Compound, Space group, Functional, Remark, Enthalpy of mixing ΔH_mix from the P4/nmm end members Ta2Se and Nb2Se [meV/atom]
TaNbSe, P4/nmm, optB86b-vdW, doubtful: it includes the strain energy of another functional's geometry, -33.57